{"compound": "cubic Ir2CuRu", "space_group": "Fm-3m", "method": "DFT-PBEsol", "mean atomic volume [Å³/atom]": 13.6}
{"compound": "orthorhombic Ga2PdLaSi", "space_group": "Imm2", "method": "DFT-r2SCAN", "ΔEf [eV per atom]": -0.78}
{"compound": "hexagonal TiK2H6", "space_group": "P-62m", "method": "WC", "bulk modulus [GPa]": 41}
{"compound": "rhombohedral SnKP", "space_group": "R3m", "method": "DFT-r2SCAN", "electron band mass [m_e]": 0.33}
{"compound": "cubic RhHfLiSi", "space_group": "F-43m", "method": "B1WC", "calculated bandgap [eV]": 2.48}
{"compound": "rhombohedral GaAuSe2", "space_group": "R-3m", "method": "DFT-PBEsol", "ΔEf [eV per atom]": -0.23}
{"compound": "tetragonal AlMg2CuS4", "space_group": "I-42m", "method": "DD-r2SCANH", "calculated bandgap [eV]": 4.20}
{"compound": "monoclinic In2RbCsBr6", "space_group": "Cm", "method": "MS0", "electron band mass [m_e]": 1.37}
{"compound": "tetragonal CaBaPF", "space_group": "P4/nmm", "method": "BEEF-vdW", "remark": "without LO-TO splitting", "maximum zone-center phonon frequency (no LO-TO splitting) [cm^-1]": 298}
{"compound": "rhombohedral ZnCa4Se5", "space_group": "R-3m", "method": "DFT-PBEsol", "mean atomic volume [Å³/atom]": 23.8}
{"compound": "C40 VSi2", "space_group": "P6222", "system": "-1.2% uniaxial strain along [11-20]", "method": "DFT-r2SCAN", "c-axis lattice parameter [Å]": 6.332, "crystal density [g/cm³]": 4.788, "average nearest-neighbor distance [Å]": 2.471, "smallest first-neighbour distance of silicon [Å]": 2.462, "maximum first-shell bond length around silicon [Å]": 2.655, "mean transverse strain ε_trans [%]": 0.159, "experiment": "unstrained VSi2 (C40, P6222): a = 4.572, c = 6.373 Å, density 4.628 g/cm³ (X-ray)"}
{"compound": "Ga2Sc2AlN5", "space_group": "R3m", "system": "at 9 GPa", "method": "DD-r2SCANH", "calculated bandgap [eV]": 1.97}
{"compound": "tetragonal CuTaGeSi", "space_group": "P4/nmm", "system": "lattice parameters set to HfCuGeSi values", "method": "MS-B86bl", "calculated bandgap [eV]": 0.00}
{"compound": "Ge9C", "space_group": "R3m", "system": "on the lattice of Si9C", "method": "DFT-PBEsol", "near-Fermi-level density of states (DOS, window half-width ≈ 0.2 eV) [states/eV per atom]": 0.089}
{"compound": "Pt5Au", "space_group": "P4/mmm", "system": "+1.2% biaxial strain in the (001) plane", "method": "SevenNet-0 (machine-learned potential)", "remark": "without LO-TO splitting", "maximum zone-center phonon frequency (no LO-TO splitting) [cm^-1]": 129}
{"compound": "tetragonal TiSr2O3F2", "space_group": "P4/nmm", "method": "DFT-r2SCAN", "electron band mass [m_e]": 0.90}
{"compound": "monoclinic In4BrCl3", "space_group": "Cm", "method": "DFT-r2SCAN", "directional harmonic mean hole mass ⟨1/mh*⟩⁻¹ [m_e]": 0.404, "highest Gamma-point phonon wavenumber of the calculated cell [cm^-1]": 140.4, "energy relative to the composition-weighted average of InCl and InBr in their Cmcm forms [meV/atom]": 4.182}
{"compound": "BeGa2SiN4", "space_group": "I-42m", "method": "HSE06+BSE", "n(589 nm) with excitonic effects": 2.289}
{"compound": "rhombohedral Cu5S4Te", "space_group": "R3m", "method": "DFT-PBEsol", "near-Fermi-level density of states (DOS, window half-width ≈ 0.2 eV) [states/eV per atom]": 0.755}
{"compound": "trigonal Ga6P3AsSb2", "space_group": "P3m1", "method": "DFT-PBEsol", "mean atomic volume [Å³/atom]": 23.2}
{"compound": "tetragonal CoNiS2", "space_group": "P-4m2", "system": "uniaxial strain ∥ [100]: +0.5%", "method": "rVV10", "c-axis lattice parameter [Å]": 4.887, "crystal density [g/cm³]": 4.523, "average nearest-neighbor distance [Å]": 2.231, "smallest first-neighbour distance of sulfur [Å]": 2.231, "maximum first-shell bond length around sulfur [Å]": 2.233, "mean transverse strain ε_trans [%]": -0.186}
{"compound": "orthorhombic Al3P2As", "space_group": "Imm2", "method": "PET-OMAD-S (machine-learned potential)", "mean atomic volume [Å³/atom]": 21.2}
{"compound": "orthorhombic Mo4Nb3Ta", "space_group": "Pmmm", "system": "uniaxial strain ∥ [010]: +1.6%", "method": "PET-OMat-S (machine-learned potential)", "remark": "without LO-TO splitting", "maximum zone-center phonon frequency (no LO-TO splitting) [cm^-1]": 247}
{"compound": "monoclinic mercurous nitrite", "space_group": "P2_1/c", "method": "PET-MAD-S 1.6+D3(BJ) (machine-learned potential)", "remark": "without LO-TO splitting", "maximum zone-center phonon frequency (no LO-TO splitting) [cm^-1]": 1408}